Q: What does r2SCAN+rVV10 give for Ga3Te2Se (space group Cmcm)?
A: The energy of formation is -0.49 eV/atom.

Task: estimate the DFT (r2SCAN) result for Tl23Cd(P2O7)6 (space group R3).
Answer: energy of formation -1.77 eV/atom

Q: What does r2SCAN+U+rVV10 give for cupric chromate (CuCrO4) (space group P-1)?
A: The energy of formation is -1.32 eV/atom.

Task: estimate the HSE06+D3 result for chalcopyrite zinc silicon diarsenide.
Answer: energy of formation -0.24 eV/atom
In the lab, it shows a formation enthalpy of -92.9 kJ/mol.

Q: What does hybrid DFT (HSE06) give for LaTiSbO6 (space group P312)?
A: The energy of formation is -2.70 eV/atom.

Task: estimate the hybrid DFT (HSE06) result for Sr3As2O4F4 (space group P21/c).
Answer: energy of formation -2.88 eV/atom

Q: What does DFT (r2SCAN) give for Ta14HgTe2Se2 (space group P-4m2)?
A: The energy of formation is -0.24 eV/atom.

Task: estimate the r2SCANh result for Zn15Sn8GeSi8As32 (space group P-4).
Answer: energy of formation -0.24 eV/atom

Task: estimate the DFT (r2SCAN) result for Fe5AsTe3 (space group P4mm).
Answer: energy of formation -0.05 eV/atom

Q: What does DFT (r2SCAN) give for KV5O8 (space group C2/m)?
A: The energy of formation is -2.53 eV/atom.

Task: estimate the r2SCAN+rVV10 result for nitrate of soda (NaNO3) (space group P21/m).
Answer: energy of formation -1.02 eV/atom
As measured, NaNO3 (R-3c) has a formation enthalpy of -467.9 kJ/mol (298 K).

Q: What does r2SCANh give for Sr2MnGe3(PO4)6 (space group P-1)?
A: The energy of formation is -2.44 eV/atom.

Q: What does r2SCAN+rVV10 give for Ta9S2 (space group I4/mmm)?
A: The energy of formation is -0.39 eV/atom.

Task: estimate the DFT (r2SCAN) result for NiZnSb (space group F-43m).
Answer: energy of formation -0.24 eV/atom

Task: estimate the r2SCAN+U result for CoVO4 (space group I41md).
Answer: energy of formation -1.77 eV/atom

Task: estimate the DFT (PBEsol) result for NaV2O5 (space group P21/m).
Answer: energy of formation -2.38 eV/atom